- amorphous In-Ga-Zn oxide (In:Ga:Zn = 5:1:6), O atom (bonded to 3 In and 1 Zn; 3.40 Å from the defect) at interstitial H (charge -1; as a hydroxyl; nearest metals Zn at 2.4 Å, Zn at 2.5 Å, Zn at 2.5 Å, Ga at 2.7 Å and In at 2.8 Å): r2SCAN meta-GGA (remark: not checked against measurements; a learned potential made the glass; it may ionize in a larger cell; metals trap two of the electrons, and in HSE06 such forms are almost never as stable as charge +1; includes a lasting rearrangement of the glass; without the cell's charged background, about 0.2 eV higher per unit of positive charge; with the core hole its sign may differ) O 1s XPS binding energy shift (initial-state approximation) referenced to the mean of all O sites in the defect-free film -0.37 eV, initial-state oxygen 1s core-electron binding energy minus that of the same atom without the defect -0.73 eV
- amorphous SiO2 with 4.1 OH per nm², etch step (*O)2Si(OH)2 + H2O(g) → (*O)Si(OH)3 + *OH (H2O breaking the Si-O back bond, with a neighbouring group of the surface as the proton's relay; once the site has reacted with 1 H2O), at the Si that starts bonded to O at 1.62, O at 1.63, O at 1.63 and O at 1.64 Å, whose 1.64 Å bond breaks, 1.45 nm² cell: transition-state theory on rev-vdW-DF2//r2SCAN+rVV10 (remark: r2SCAN+rVV10 missed its lab check on barriers; one patch of a glass that a learned potential made; one site of one small amorphous model; the surface is metastable, as it has a lower form) log₁₀[r(1 Torr, 250 °C)/s⁻¹] for reaction from the gas phase (r per free site) -10.9, log₁₀[r(1 Torr, 600 °C)/s⁻¹] for reaction from the gas phase (r per free site) -5.4, base-10 logarithm of the first-order rate constant in s⁻¹ for reaction of the adsorbed reactant at 25 °C -21.6, base-10 logarithm of the first-order rate constant in s⁻¹ for reaction of the adsorbed reactant at 250 °C -6.6, base-10 logarithm of the first-order rate constant in s⁻¹ for reaction of the adsorbed reactant at 600 °C 1.3
- elementary step *AlF + *H → *Al + *HF over Mo(321): rev-vdW-DF2 (remark: this method missed its lab check) activation barrier with respect to the separately adsorbed reactants 2.20 eV
- gas-phase dissociative electron attachment e⁻ + InCl(NMe3) → In(NMe3) + Cl⁻: B2GP-PLYP-D3(BJ)//ωB97X-D3(BJ) (remark: not checked against measurements) 0 K thermochemical threshold energy 1.08 eV